Simulation summary

With PBEsol, we obtain for WGeSi (space group C2/m) (remark: doubtful) an isotropically averaged Drude plasma energy of 2.817 eV. With r2SCAN, we obtain for zinc oxide (space group P4_2/mnm) a cell parameter a of 5.513 Å, a cell parameter along the c axis of 3.249 Å, a mass per unit volume of 5.474 g/cm³ and an average distance from each atom to its closest neighbor of 1.939 Å. When ZnO (zincite, P63mc) is measured, the density is 5.675 g/cm³ (298 K, theoretical, from X-ray diffraction). With optB86b-vdW, we obtain for HfNi2Si2 (space group I4/mmm) an electronic density of states near the Fermi level (within about 0.2 eV) of 0.522 states/eV per atom. With TM, we obtain for CsIrSe2 (space group R3m) a formation energy from the elements of -0.6 eV per atom. With r2SCAN, we obtain for ordered KNa0.5Li0.5ZnO2 (space group Cm) (at the lattice parameters of Rb2NaLiZn2O4) a calculated band gap Eg of 2.0 eV. With MACE-MPA-0 (machine-learned potential), we obtain for YNi4Al (space group Cmmm) an average volume per atom of 14 Å³/atom. With ωB97X, we obtain for MgPbSn4Se3S3 (space group P2/m) (remark: doubtful: it includes the strain energy of another functional's geometry) a mixing energy relative to MgPbSn4Se6 and MgPbSn4S6 in the P2/m structure of 4.752 meV atom⁻¹. Calculations on alpha-silicon nitride (space group P31c) (under +4.5% shear between [0001] and [11-20]) with r2SCAN yield an E(ε) − E(0) of 9.061 meV atom⁻¹ and a shear stress τ of 6.194 GPa. With PBEsol, we obtain for ordered Mg0.4Hg0.2Zn0.4Se (space group I-4m2) (at p = 1 GPa) (remark: doubtful) an orientationally averaged electronic relative permittivity εr,∞ of 7.031 and an orientationally averaged refractive index in the long-wavelength limit of 2.652. With HSE06+BSE, we obtain for Hf2TiSiO8 (space group I-4m2) (at p = 9 GPa) a ground-state direct-exciton binding energy of 0.590 eV, an excitation energy of the lowest-lying bright excitonic state of 5.084 eV and a refractive index n at 589 nm with electron-hole interaction of 2.093. Calculations on Ca2TaNbO7 (space group Cm) with PBEsol yield an average volume per atom of 16 Å³/atom. Calculations on BeMg2ZnTe4 (space group P-42m) with r2SCAN yield a mass per unit volume of 4.460 g/cm³, an average distance from each atom to its closest neighbor of 2.590 Å, a cell parameter a of 6.124 Å, a cell parameter along the c axis of 6.288 Å, an average distance d_avg from Zn to the 4 nearest atoms of 2.673 Å and an average distance d_avg from Mg to the 4 nearest atoms of 2.774 Å. With LDA, we obtain for Ba2SrAs2 (space group P-3m1) a reciprocal of the direction-averaged inverse hole effective mass of 0.265 mₑ. With r2SCAN, we obtain for Ag2AlBS4 (space group I-4) (under biaxial strain of -0.75% in the (001) plane) a cell parameter a of 5.548 Å, a cell parameter along the c axis of 9.649 Å, a mass per unit volume of 4.269 g/cm³, an average distance from each atom to its closest neighbor of 2.133 Å, a minimum distance from Al to its nearest neighbors of 2.263 Å and a first-shell Al bond distance (max.) of 2.263 Å. With PBEsol, we obtain for ZnCd5Te6 (space group P31m) (remark: doubtful) an orientationally averaged electronic relative permittivity εr,∞ of 8.711 and an orientationally averaged refractive index in the long-wavelength limit of 2.951. With HSE06, we obtain for Hg2Mg2Se3Te (space group P-4m2) (-1.6% biaxial strain in the (100) plane) a frequency of the lowest Γ-point optical mode (negative values denote imaginary frequencies) of 17.60 cm-1. Calculations on ordered LiGaS1.5Se0.5 (space group C2) with PBEsol yield an average volume per atom of 20 Å³/atom. Calculations on ordered Ge0.25Si0.75 (space group Cmcm) with r2SCAN yield an average volume per atom of 21 Å³/atom. Calculations on RbMg4P2As (space group P4/mmm) with r²SCAN+SOC yield a calculated band gap Eg of 1.5 eV. Calculations on TiV2Ga3 (space group Cmmm) (-2.4% axial strain in the [010] direction) with PET-OMAD-S (machine-learned potential) yield a frequency of the lowest Γ-point optical mode (negative values denote imaginary frequencies) of 160.8 cm-1. With HSE06, we obtain for YHfZr2 (space group P4/mmm) an average volume per atom of 25 Å³/atom. With PBEsol, we obtain for HfGeS (space group P4/nmm) a 300 K lattice-scattering resistivity in the basal plane of 12.59 uOhm cm, a c-axis resistivity due to electron-phonon scattering at 300 K of 103.0 uOhm cm, an electron-phonon coupling constant λ of 0.185 and a conduction-electron mean free path at 300 K of 15.33 nm. Calculations on HfRu2B2 (space group I4/mmm) with PBEsol yield a bulk modulus of 261 GPa. Calculations on InAlO3 (space group R3m) (at p = 12 GPa) with r2SCAN yield a cell parameter a of 3.187 Å, a cell parameter along the c axis of 17.64 Å, a mass per unit volume of 6.094 g/cm³, an average distance from each atom to its closest neighbor of 1.902 Å, a minimum distance from Al to its nearest neighbors of 1.840 Å and a first-shell Al bond distance (max.) of 1.852 Å.